HSE06@PBE predicts that a freestanding sheet of LiOH (space group P4/nmm, No. 129) (5 layers) has a calculated E_g^dir of 5.503 eV.
LDA predicts that neutral interstitial fluorine in greenockite (CdS) (36-atom cell, Cd-rich) (remark: doubtful: it includes the strain energy of another functional's geometry) has a ΔE_f of -2.0 eV.
PBE predicts that the (101) CsMn2P2 surface (space group I4/mmm, No. 139) (11.1 Å film) has a magnetization M of 0.9 μB/atom.
PBE gives a sheet of TiSnS4 (space group P2/m) (1 layer) (remark: doubtful) a WF of 6.3 eV.